Simulation summary

| Crystal | Space group | Case | experiment | Functional | Remark | CBM effective mass [m₀] |
|---|---|---|---|---|---|---|
| SrVF₆ | No. 166 | - | - | r²SCAN | doubtful | 7.94 |
| wurtzite zinc telluride | - | +1% uniaxial strain along [11-20] | unstrained ZnTe (phase not stated): electron mass 0.124 m_e (1.5 K, polaron mass) | HSE06 | - | 0.12 |
| C12H12N2Te2 | P-1 | at 2 GPa | - | r²SCAN | - | 0.94 |
| C₃₂H₃₀O₈S₂ | No. 2 | at 0.5 GPa | - | r2SCAN+D3(BJ) | doubtful: the k-points may have missed a band edge, or a crossing of bands | 3.96 |
| GaSiSbN₄ | No. 146 | - | - | LDA | - | 0.39 |
| YAgTeSe | P2/m | - | - | r²SCAN | doubtful | 0.36 |
| CuAuAl2S4 | I-4 | at 2 GPa | - | HSE06 | - | 0.23 |
| ScNaSnS₄ | No. 74 | - | - | AM05 | - | 0.22 |
| γ-TeO2 | P212121 | +6.75% shear strain between [010] and [100] | - | optB88-vdW | - | 0.71 |
| Ba₄SbTe₂Cl | No. 139 | - | - | PBEsol | doubtful | 0.35 |
| Si₆H₁₂N₃OP | No. 160 | - | - | r2SCAN+rVV10 | - | 0.71 |
| CsClF | No. 139 | - | - | PBEsol | - | 2.07 |
| calcium gallium sulfide | No. 87 | - | - | TASK | - | 0.63 |
| CdZnGeSe4 | I-4 | -4.5% biaxial strain in the (001) plane | - | HSE06 | - | 0.17 |
| C₄H₉PO₄Te | No. 7 | - | - | r2SCAN+D3(BJ) | doubtful | 2.37 |
| C₂N₄O₄S₃ | No. 15 | at 3 GPa | - | optB88-vdW | - | 2.78 |
| Bi₂Sb₂STe₅ | No. 160 | +2% uniaxial strain along [11-20] | - | rSCAN | - | 0.24 |
| MgMoN2 | P63/mmc | +3% biaxial strain in the (0001) plane, other dimensions held | - | LDA | doubtful: the gap is so narrow that the bands may be inverted | 0.56 |
| BaVAsO₆ | No. 163 | - | - | PBEsol | - | 1.01 |
| C₄H₃F₂N | No. 61 | at 2 GPa | - | rVV10 | - | 0.66 |
| chalcopyrite magnesium germanium diarsenide | - | +2.4% biaxial strain in the (100) plane, other dimensions held | - | LDA | - | 0.04 |
| La₂TaNbO₈ | No. 3 | - | - | HSE06 | - | 2.57 |
| Sn₂BiNbO₆ | No. 146 | +1.5% uniaxial strain along [11-20] | - | r2SCAN+rVV10 | doubtful | 1.04 |
| YAlCO | No. 166 | -0.8% uniaxial strain along [11-20] | - | r²SCAN | doubtful | 0.39 |
| Ag₂ScAlSTe₃ | No. 1 | on the lattice of Ag2AlGaSTe3 | - | PBEsol | doubtful | 0.69 |
| YBrClI | P-1 | +1% uniaxial strain along [010] | - | LDA | - | 1.25 |
| Ge₂S₃H₂ | No. 148 | +1.5% biaxial strain in the (0001) plane | - | rev-vdW-DF2 | - | 0.76 |
| yttrium orthotantalate | No. 36 | on the lattice of BiTaO4 | - | BEEF-vdW | doubtful | 1.73 |
| C₁₂H₄F₄Cl₂Se₂ | No. 2 | -1% uniaxial strain along [010] | - | r2SCAN+D3(BJ) | doubtful | 4.63 |
| scandium digermanate | No. 15 | - | - | mBJ | - | 3.23 |
| C₄H₁₅B₁₁Br₆Pb | No. 2 | - | - | PBEsol+D3(BJ) | - | 1.01 |
| Y₂SeH₄ | No. 166 | - | - | PBEsol | - | 0.51 |